Computed values

According to GGA-PBEsol, an adsorbed tungsten cluster of 3 atoms on the clean Ti-terminated TiN(111) surface (most favorable lying-down configuration) (remark: includes a change of the slab's own moment; the slab's magnetism may be an artefact) has a shortest W-W distance within the cluster of 2.46 Å, a shortest distance to a surface Ti atom of 2.52 Å, a net Bader charge on the cluster of -1.70 e, a net Hirshfeld spin moment on the cluster of 0.0 μB and an adhesion energy against the free cluster frozen in this shape (positive if bound) of 12.09 eV.
At the r2SCAN+rVV10 level, W_2 cluster on α-cristobalite SiO₂(101) functionalized with Cl at 4.9 per nm² (most favorable lying-down configuration) shows a shortest W-W distance within the cluster of 2.11 Å, a shortest distance to a surface Cl atom of 2.91 Å, a net Bader charge on the cluster of 0.10 e, a net Hirshfeld spin moment on the cluster of 0.1 μB and an adhesion energy against the free cluster frozen in this shape (positive if bound) of 0.66 eV.
According to r2SCAN+rVV10, the W cluster of 2 atoms on β-Si₃N₄(10-10) carrying 4.5 NH₂/nm² and 4.5 NH/nm² (most favorable lying-down configuration) (remark: may include a change of the surface itself) has a shortest W-W distance within the cluster of 2.14 Å, a shortest distance to a surface N atom of 2.33 Å, a net Bader charge on the cluster of 0.04 e, a net Hirshfeld spin moment on the cluster of 0.2 μB and an adhesion energy against the free cluster frozen in this shape (positive if bound) of 2.05 eV.
According to r2SCAN+rVV10, a cluster of 2 W atoms on the bare (0001) surface of α-Al₂O₃ (most favorable lying-down configuration) has a shortest W-W distance within the cluster of 2.22 Å, a shortest distance to a surface O atom of 2.05 Å, a net Bader charge on the cluster of 0.29 e, a net Hirshfeld spin moment on the cluster of 1.9 μB and an adhesion energy against the free cluster frozen in this shape (positive if bound) of 3.73 eV.